Simulation summary

| Compound | Symmetry | Method | Result |
|---|---|---|---|
| Pd4Sr3As4 | Immm | r2SCAN meta-GGA | average atomic basin volume of strontium from Bader analysis 18.6 Å^3; average atomic basin volume of palladium from Bader analysis 22.1 Å^3; average atomic basin volume of arsenic from Bader analysis 23.9 Å^3 |
| Zn2RuY | Pnma | r2SCAN meta-GGA | average atomic basin volume of yttrium from Bader analysis 16.1 Å^3; average atomic basin volume of ruthenium from Bader analysis 22.3 Å^3; average atomic basin volume of zinc from Bader analysis 16.8 Å^3 |
| Cu4FeSc5 | P4/mmm | r2SCAN meta-GGA | hyperbolic window width 0.00 eV; mean imaginary part of the interband dielectric function from 800 to 2500 nm 24 |
| C5H8N2 | P21/c | r²SCAN+rVV10 | 2p orbital population per C atom (occupied states) 2.8; centroid of the occupied C 2p PDOS (E_VBM = 0) -5.06 eV; 1s orbital population per H atom (occupied states) 0.6; centroid of the occupied H 1s PDOS (E_VBM = 0) -5.43 eV; 2p orbital population per N atom (occupied states) 3.3; centroid of the occupied N 2p PDOS (E_VBM = 0) -4.14 eV |
| Au2Mg5Sr | Immm | r2SCAN meta-GGA | C44 15.6 GPa; C55 29.3 GPa; C66 33.3 GPa |
| WNa2CsBr8 | P-1 | r²SCAN+U+rVV10 | electron effective mass for density of states calculations 4.3 m0; 300 K effective density of conduction-band states NC 2.2e+20 per cm³; CB1–CB2 separation within the CBM spin channel 0.14 eV; separation between Ec↑ and Ec↓ 0.85 eV; hole effective mass mp* 3.3 m0; valence-band density-of-states effective mass 3.9 m0 |
| ZnAcAsO | P4/nmm | r2SCAN meta-GGA | average atomic basin volume of actinium from Bader analysis 23.1 Å^3; average atomic basin volume of zinc from Bader analysis 14.7 Å^3; average atomic basin volume of arsenic from Bader analysis 29.6 Å^3; average atomic basin volume of oxygen from Bader analysis 14.2 Å^3 |
| BaSrAsBr | R3m | r²SCAN+rVV10 shifted to the HSE06 gap | calculated excess of the optical onset over the energy gap 0.09 eV; absorption threshold for vertical transitions at α = 10 μm⁻¹ 2.41 eV; α_dir(589 nm) 3.3 per μm; η_max of an ideal 0.5 μm thick solar cell (direct transitions only) 21.1 % |